Simulation summary

## CdZn2Te3 [Cc], (101) surface, ending in Te over CdZn2Te
r2SCAN+rVV10 results
surface energy γ̄ (mean of top and bottom surfaces): 0.41 J m-2
mean tensile surface stress averaged over in-plane directions: 0.3 N/m

## Sr$_{2}$CaAg$_{2}$Al$_{7}$ (10-11) surface [R-3m], Ca-terminated, with Al beneath and, on the other side, Al-terminated, with Sr beneath
r²SCAN results
surface energy γ̄ (mean of top and bottom surfaces): 0.86 J m-2
mean tensile surface stress averaged over in-plane directions: 0.9 N/m

## ordered LaIn$_{0.5}$Ga$_{0.5}$ (100) surface [P4/mmm], terminated by 2 La, with InGa beneath and, on the other side, InGa-terminated, with 2 La beneath
r²SCAN results
surface energy γ̄ (mean of top and bottom surfaces): 1.16 J m-2
mean tensile surface stress averaged over in-plane directions: 0.8 N/m

## SnP2N4 [Cmm2], (110) surface, ending in half a plane of Sn2N4 over 2 N and, on the other side, ending in half a plane of Sn2N4 over 2 P
r²SCAN results
surface energy γ̄ (mean of top and bottom surfaces): 1.49 J m-2
offset of occupied surface levels above the VB edge: 0.18 eV
lowest empty surface level below the bottom of the conduction band: 1.38 eV
mean tensile surface stress averaged over in-plane directions: -0.2 N/m

## Cu$_{2}$O (red copper oxide) [P2$_{1}$/m], (120) facet, terminated by 2 Cu, with O beneath and, on the other side, O-terminated, with 2 Cu beneath
r²SCAN results
surface energy γ̄ (mean of top and bottom surfaces): 0.71 J m-2
mean tensile surface stress averaged over in-plane directions: 0.6 N/m

## Nb$_{4}$CoSi (100) surface [P4/mcc], Si-terminated, with Nb beneath and, on the other side, Nb-terminated, with Nb and Co beneath
r²SCAN results
surface energy γ̄ (mean of top and bottom surfaces): 2.82 J m-2
mean tensile surface stress averaged over in-plane directions: 2.9 N/m

## HgZn$_{2}$S$_{3}$ (132) surface [Fdd2], HgZn$_{2}$S$_{3}$-terminated, with HgZn$_{2}$S$_{3}$ beneath
r²SCAN results
surface energy γ̄ (mean of top and bottom surfaces): 0.42 J m-2
mean tensile surface stress averaged over in-plane directions: 0.2 N/m

## Nb$_{2}$AlC MAX phase (10-10) surface, Nb$_{2}$Al-terminated, with Nb$_{2}$Al beneath and, on the other side, terminated by 2 C, with Nb$_{2}$Al beneath
r²SCAN results
surface energy γ̄ (mean of top and bottom surfaces): 2.85 J m-2
mean tensile surface stress averaged over in-plane directions: 1.2 N/m

## Sc$_{2}$RuInC (001) surface [P4/mmm], RuIn-terminated, with Sc$_{2}$C beneath and, on the other side, Sc$_{2}$C-terminated, with RuIn beneath
r²SCAN results
surface energy γ̄ (mean of top and bottom surfaces): 1.78 J m-2
mean tensile surface stress averaged over in-plane directions: 1.5 N/m

## Sr$_{7}$Nb$_{6}$O$_{21}$ (01-12) surface [R-3], SrO-terminated, with Sr, 2 O (out of 3 O) and SrO$_{2}$ beneath and, on the other side, terminated by O (out of 3 O), with Nb and 2 O beneath
r²SCAN results
surface energy γ̄ (mean of top and bottom surfaces): 1.28 J m-2
mean tensile surface stress averaged over in-plane directions: 0.3 N/m

## AuInCr$_{4}$S$_{8}$ (100) surface [F-43m], terminated by half a plane of Au, with 2 S beneath
r²SCAN results
surface energy γ̄ (mean of top and bottom surfaces): 0.54 J m-2
offset of occupied surface levels above the VB edge: 0.16 eV
mean tensile surface stress averaged over in-plane directions: 0.2 N/m

## ordered InAs$_{0.75}$P$_{0.25}$ (001) surface [Pmm2], terminated by half a plane of In, with AsP beneath and, on the other side, terminated by half a plane of In, with 2 As beneath
r2SCAN+rVV10 results
surface energy γ̄ (mean of top and bottom surfaces): 0.92 J m-2
mean tensile surface stress averaged over in-plane directions: 0.3 N/m

## InSn$_{2}$Sb (112) surface [I-42d], terminated by 2 Sn, with InSb beneath and, on the other side, InSb-terminated, with 2 Sn beneath
r2SCAN+rVV10 results
surface energy γ̄ (mean of top and bottom surfaces): 0.53 J m-2
mean tensile surface stress averaged over in-plane directions: 0.4 N/m

## ordered Ta$_{0.375}$Nb$_{0.625}$ (001) surface [P4/mmm], Nb-terminated, with Ta, Nb, Nb, Ta, Nb and Ta beneath and, on the other side, Nb-terminated, with Ta, Nb and Ta beneath
r²SCAN results
surface energy γ̄ (mean of top and bottom surfaces): 2.43 J m-2
mean tensile surface stress averaged over in-plane directions: 1.2 N/m

## FeGa$_{2}$Se$_{4}$ (103) surface [I-4], Se-terminated, with Fe beneath and, on the other side, Se-terminated, with Ga beneath
r²SCAN results
surface energy γ̄ (mean of top and bottom surfaces): 0.51 J m-2
mean tensile surface stress averaged over in-plane directions: 0.4 N/m

## CrFeCoGe [Imm2], (011) surface, ending in Co over Cr and, on the other side, ending in Ge over Fe
r²SCAN results
surface energy γ̄ (mean of top and bottom surfaces): 2.32 J m-2
mean tensile surface stress averaged over in-plane directions: 0.8 N/m